Calculations on the pyrite-type zinc diselenide(110) surface (8.8 Å slab) with PBEsol yield an electron affinity χ of 4.31 eV.
With PBEsol, we obtain for a 2D sheet of Sb4Te5Se (remark: doubtful) an electron affinity χ of 4.21 eV.
Calculations on a 2D sheet of rhombohedral molybdenum disulfide (2-layer-thick film) with LDA (remark: doubtful) yield an electron affinity χ of 4.47 eV. Measurements on MoS2 (P63/mmc) find an electron affinity of 4 eV.
Calculations on the InBP2(11-20) surface in R3m, rhombohedral (7.3 Å slab) with LDA yield an electron affinity χ of 4.69 eV.
Calculations on the In2GaAs3(100) surface in I-4m2, tetragonal (8.3 Å slab) with PBEsol+D3 yield an electron affinity χ of 3.86 eV.
Calculations on the wurtzite cadmium telluride(10-10) surface in P63mc, hexagonal (11.9 Å slab) with HSE06@PBE yield an electron affinity χ of 3.70 eV. Experiment gives CdTe (F-43m) an electron affinity of 4.28 eV (p-type).
With PBEsol, we obtain for the (010) surface of Al3P2As in Imm2 (11.8 Å film) an electron affinity χ of 4.54 eV.
Calculations on the GaAlN2(11-20) surface in P3m1, trigonal (6.3 Å slab) with PBEsol yield an electron affinity χ of 3.72 eV.